Computed values

| crystal | symmetry | system | theory | remark | result |
|---|---|---|---|---|---|
| SnRh | P6_3/mmc | - | WC | - | lowest ω_opt(Γ) (< 0 if imaginary) 142.8 cm⁻¹ |
| Cd6STe5 | P-3m1 | - | r²SCAN | without LO-TO splitting | highest-frequency Γ mode without LO–TO splitting 188 cm⁻¹ |
| AlGa3Zn2O8 | R-3m | biaxially strained by +3% in the (0001) plane | r²SCAN | without LO-TO splitting | highest-frequency Γ mode without LO–TO splitting 688 cm⁻¹ |
| CaRbSbBr6 | P312 | - | r²SCAN | - | E_form -1.65 eV per atom |
| RhAg2CsCl6 | R-3 | - | r²SCAN | - | lowest ω_opt(Γ) (< 0 if imaginary) 27.09 cm⁻¹; average ε_∞ 3.153; direction-averaged n(0) 1.776 |
| InRh4TiMg2 | P4/mmm | - | SCAN+rVV10 | - | E_form -0.79 eV per atom |
| Sc2S2Se | Immm | - | GGA-PBEsol | - | polycrystalline transverse sound velocity 3.213 km/s; Debye characteristic temperature from elastic data 378.9 K |
| PbTi2O5 | Pmmn | on the lattice of CaTi2O5 | GW (G0W0 from HSE06) | - | calculated bandgap 4.50 eV |
| Cd3ZnRu2Ti6 | I4mm | - | r²SCAN | - | compression modulus 133 GPa |
| PbCdAg2S2Se2 | Fmm2 | under +2.4% shear between [100] and [010] | HSE12+SOC | doubtful | calculated bandgap 0.52 eV |
| In4GaAs2Bi3 | R3m | - | PET-OMat-S (machine-learned potential) | - | compression modulus 35 GPa |
| CdSrBa2S4 | P2/m | - | r2SCAN+SOC | - | m_h* (harmonic average over directions) 0.633 m_e |
| In2Ag2SeSTe2 | P1 | - | HSE | - | lowest ω_opt(Γ) (< 0 if imaginary) 32.10 cm⁻¹ |
| AuRbSe2 | P4/mbm | - | DFT-LDA | - | E_form -0.57 eV per atom |
| Sr3CaAu4As4 | C2/m | - | GGA-PBEsol | - | Debye characteristic temperature from elastic data 237.7 K |
| ZnMgSi2O6 | I222 | - | r2SCAN+D3(BJ)-ATM | - | average ε_∞ 2.427; direction-averaged n(0) 1.558 |
| BeCdSe2 | Cm | at 1.5 GPa | HSE | - | calculated bandgap 2.53 eV |
| half-Heusler CoMnTe | - | +1.5% uniaxial strain parallel to [111] | rMS-RPBEl | - | calculated bandgap 0.00 eV |
| ZrSnSSe3 | P3m1 | at 1.5 GPa | HSE06+D3 | - | a 3.738 Å; c-axis length 11.96 Å; ρ 5.493 g/cm^3; mean nearest-neighbour distance 2.636 Å; distance from sulfur to the closest atom in its first coordination shell 2.555 Å; longest S–X distance (X = first-shell neighbor) 2.555 Å |
| Nb2TaTi | F-43m | - | r²SCAN | - | density of states N(E) averaged over approximately E_F ± 0.2 eV 1.729 states/eV per atom; mean Fermi speed 4.210 10⁵ m/s; direction-averaged Drude plasma frequency 7.557 eV; direction-averaged ρλ 4.297 10⁻¹⁶ Ω m² |
| In2Ga2Te5Se | Cm | - | PBEsol+D3 | doubtful: it includes the strain energy of another functional's geometry | ΔH_mix relative to InGaSe3 (Cmc21) and InGaTe3 (Cmc21) 15.51 meV per atom |
| NaIrF6 | R-3m | - | PBEsol+SOC | - | net magnetic moment μ 0.11 μB per atom |
| ScCaSeS | R3m | - | PET-MAD-S 1.6 (machine-learned potential) | - | arithmetic mean of the Voigt and Reuss shear moduli 45.30 GPa; E_Hill 112.6 GPa; C11 128.7 GPa; C12 35.60 GPa; C13 52.57 GPa; C33 117.0 GPa |
| Ca2N2F | C2/c | +1% biaxial strain in the (001) plane | GGA-PBEsol | - | volume 14.7 Å³ per atom |